formula, space group, functional, result
Ag1 Ba2 Li1 P2, P-6m2, r2SCAN + SOC, valence-band spin splitting 0.00 meV; CB spin splitting 7 meV; k-linear conduction-band spin-splitting coefficient 0.14 eV Å
Ca1 Cu1 Se1 Te2 Y1, Cmcm, r2SCAN + SOC, valence-band spin splitting 0.00 meV; valence-band spin-splitting constant 0.00 eV Å; CB spin splitting 0.00 meV; k-linear conduction-band spin-splitting coefficient 0.00 eV Å
CdI2-type magnesium iodide, -, r2SCAN + SOC, valence-band spin splitting 0.00 meV; valence-band spin-splitting constant 0.00 eV Å; CB spin splitting 0.00 meV; k-linear conduction-band spin-splitting coefficient 0.00 eV Å
Bi2 K2 O5, P1, r2SCAN + SOC, valence-band spin splitting 11 meV; CB spin splitting 36 meV; k-linear conduction-band spin-splitting coefficient 0.25 eV Å
Li1 Na1 S3 Te1, P2_1/m, r2SCAN + SOC, valence-band spin splitting 0.00 meV; valence-band spin-splitting constant 0.00 eV Å; CB spin splitting 0.00 meV; k-linear conduction-band spin-splitting coefficient 0.00 eV Å
C8H6ClNO2, P212121, r2SCAN + SOC, valence-band spin splitting 0.00 meV; CB spin splitting 0.00 meV
Ti3W(PO4)6, R3, r2SCAN + SOC, valence-band spin splitting 5 meV; conduction-band split-off energy 0.41 eV; CB spin splitting 13 meV
Ba1 Bi3 Na3 Sr2, Amm2, r2SCAN + SOC, valence-band spin splitting 0.00 meV; valence-band spin-splitting constant 0.33 eV Å; CB spin splitting 0.00 meV; k-linear conduction-band spin-splitting coefficient 0.13 eV Å
CsAl(SeO4)2, C2/m, r2SCAN + SOC, valence-band spin splitting 0.00 meV; valence-band spin-splitting constant 0.00 eV Å; CB spin splitting 0.00 meV; k-linear conduction-band spin-splitting coefficient 0.00 eV Å
As2 Pb1 Se4, R-3m, r2SCAN + SOC, valence-band spin splitting 0.00 meV; valence-band spin-splitting constant 0.00 eV Å; CB spin splitting 0.00 meV; k-linear conduction-band spin-splitting coefficient 0.00 eV Å
B20 ruthenium monosilicide, -, r2SCAN + SOC, valence-band spin splitting 87 meV; CB spin splitting 59 meV
In2Sn2S5, C2/m, r2SCAN + SOC, valence-band spin splitting 0.00 meV; valence-band spin-splitting constant 0.00 eV Å; CB spin splitting 0.00 meV; k-linear conduction-band spin-splitting coefficient 0.00 eV Å
Rb2Th(AsO4)2, P21/c, r2SCAN + SOC, valence-band spin splitting 0.00 meV; valence-band spin-splitting constant 0.00 eV Å; CB spin splitting 0.00 meV; k-linear conduction-band spin-splitting coefficient 0.00 eV Å
Ag1 Li1 N2 O6, C2/c, r2SCAN + SOC, valence-band spin splitting 0.00 meV; valence-band spin-splitting constant 0.00 eV Å; CB spin splitting 0.00 meV; k-linear conduction-band spin-splitting coefficient 0.00 eV Å
C26H28CdN4O8, P-1, r2SCAN + SOC, valence-band spin splitting 0.00 meV; valence-band spin-splitting constant 0.00 eV Å; CB spin splitting 0.00 meV; k-linear conduction-band spin-splitting coefficient 0.00 eV Å
Ag1 Cl5 Na4, Immm, r2SCAN + SOC, valence-band spin splitting 0.00 meV; valence-band spin-splitting constant 0.00 eV Å; CB spin splitting 0.00 meV; k-linear conduction-band spin-splitting coefficient 0.00 eV Å
Br5 Cd1 Cs1 K2, I4/mcm, r2SCAN + SOC, valence-band spin splitting 0.00 meV; valence-band spin-splitting constant 0.00 eV Å; CB spin splitting 0.00 meV; k-linear conduction-band spin-splitting coefficient 0.00 eV Å
Cs1 Ge1 H1, P2_1/m, r2SCAN + SOC, valence-band spin splitting 0.00 meV; valence-band spin-splitting constant 0.00 eV Å; CB spin splitting 0.00 meV; k-linear conduction-band spin-splitting coefficient 0.00 eV Å
Au1 Cu1 S1 Se3, P2_1/m, r2SCAN + SOC, valence-band spin splitting 0.00 meV; valence-band spin-splitting constant 0.00 eV Å; CB spin splitting 0.00 meV; k-linear conduction-band spin-splitting coefficient 0.00 eV Å
Br4 K1 Tl3, Cmmm, r2SCAN + SOC, valence-band spin splitting 0.00 meV; valence-band spin-splitting constant 0.00 eV Å; CB spin splitting 0.00 meV; k-linear conduction-band spin-splitting coefficient 0.00 eV Å
O4 Po1 Rb4, P-1, r2SCAN + SOC, valence-band spin splitting 0.00 meV; valence-band spin-splitting constant 0.00 eV Å; CB spin splitting 0.00 meV; k-linear conduction-band spin-splitting coefficient 0.00 eV Å
C2H6SeSCl2, P2_1, r2SCAN + SOC, valence-band spin splitting 9 meV; CB spin splitting 110 meV
C6H2N3Cl3, P2_1, r2SCAN + SOC, valence-band spin splitting 0.00 meV; CB spin splitting 6 meV
HfZrO4, I41/a, r2SCAN + SOC, valence-band spin splitting 0.00 meV; valence-band spin-splitting constant 0.00 eV Å; CB spin splitting 0.00 meV; k-linear conduction-band spin-splitting coefficient 0.00 eV Å